DFT results

* a-InGaZnO4 model prepared by cooling at 3 K/ps, O atom (bonded to 3 In and 1 Ga; 3.14 Å from the defect) at interstitial H (charge -1; as H on metal; nearest metals Zn at 1.8 Å, Zn at 2.0 Å, Ga at 2.0 Å, Ga at 2.8 Å and Zn at 3.1 Å): r2SCAN meta-GGA (remark: not checked against measurements; a learned potential made the glass; usually not the lowest form at this charge; without the cell's charged background, about 0.2 eV higher per unit of positive charge; with the core hole its sign may differ) O 1s binding energy shift in the initial-state approximation, relative to the O mean in the pristine film 0.03 eV, change in the atom's initial-state O 1s binding energy on introducing the defect -0.04 eV